- titanium carbosilicide MAX phase: r²SCAN (remark: without LO-TO splitting) top zone-centre optical mode 682 cm-1 [lab value: highest zone-centre phonon = 673 cm⁻¹ (highest Raman-active mode, A1g, Raman spectroscopy)]
- CuO5RhSr2 (Cmc21): r²SCAN (remark: without LO-TO splitting) top zone-centre optical mode 706 cm-1
- Sr3Ga3N5 (P-1): r²SCAN (remark: without LO-TO splitting) top zone-centre optical mode 715 cm-1
- Na3RhCl6 (P-31c): r²SCAN (remark: without LO-TO splitting) top zone-centre optical mode 323 cm-1
- LaNb3O12Sr3 (R3): r²SCAN (remark: without LO-TO splitting) top zone-centre optical mode 839 cm-1
- MnNbVSe4 (Cm): r²SCAN (remark: has imaginary modes; without LO-TO splitting) top zone-centre optical mode 291 cm-1
- Cr8Mn3S16Zn (R3m): r²SCAN (remark: without LO-TO splitting) top zone-centre optical mode 388 cm-1
- potassium bromate (R3m): r²SCAN (remark: without LO-TO splitting) top zone-centre optical mode 800 cm-1
- Cr5NiS8 (P2/m): r²SCAN (remark: without LO-TO splitting) top zone-centre optical mode 368 cm-1
- β-gadolinium molybdate (P-421m): r²SCAN (remark: without LO-TO splitting) top zone-centre optical mode 991 cm-1
- Ca2Cl9Cs3Mg (P-3m1): r²SCAN+rVV10 (remark: without LO-TO splitting) top zone-centre optical mode 313 cm-1
- FrCmCl4 (P-1): r²SCAN+rVV10 (remark: without LO-TO splitting) top zone-centre optical mode 263 cm-1